## V2PdCu in P4/mmm, on the lattice of V2NiCu
r2SCAN+SOC results
average DOS within approximately ±0.2 eV of the Fermi level: 0.891 states/eV per atom
Fermi-surface average of vF: 3.720 10⁵ m/s

## TaTlRb2Se4 in I-42m
DFT-PBEsol results
E_form: -0.90 eV atom⁻¹

## PdSrO3 in C2/m
r2SCAN+D3(BJ)-ATM results
remark: without LO-TO splitting
highest-frequency Γ mode without LO–TO splitting: 623 1/cm

## PbMn in P2_13
PBEsol+DMFT results
maximum dynamically screened moment of a d shell in the paramagnetic state: 3.728 Bohr magnetons
maximum equal-time d-shell moment: 3.820 Bohr magnetons

## BiSr2SbO6 in R-3
DFT (r2SCAN) results
atomic volume: 14.8 Å^3/atom

## CuCd3 in Pmm2
hybrid DFT (HSE06) results
average DOS within approximately ±0.2 eV of the Fermi level: 0.207 states/eV per atom
Fermi-surface average of vF: 14.21 10⁵ m/s
shear modulus (VRH average): 29.55 GPa
Hill-averaged Young's modulus: 77.23 GPa
polycrystalline Poisson's ratio ν (Hill average): 0.307
speed of sound (longitudinal, polycrystalline): 3.479 km/s

## K2NiF4-type ZrBa2O4, -4.5% biaxial strain in (001), no Poisson relaxation
hybrid DFT (HSE06) results
lowest optical phonon frequency at Γ (imaginary shown as negative): 102.9 1/cm

## PtTaSi in P6_3mc
HSE12 results
atomic volume: 15.3 Å^3/atom